Simulation summary

HfWOs in Cmcm, No. 63
functional: DFT-r2SCAN
average volume per atom: 17.4 A^3/atom